Simulation summary

RbAuTe2 (P4/mbm) / r2SCAN+rVV10 / formation energy -0.60 eV/atom
SmNiZn (P-62m) / PBE (remark: 4f moments left out) / net magnetic moment 0.00 μB/atom
MgIrIn2 (Cmcm) / r²SCAN / volume 20.3 Å³/atom
CsHg4Cl5 (cesium mercury chloride) (No. 12) / r2SCAN+rVV10 / formation energy -1.04 eV/atom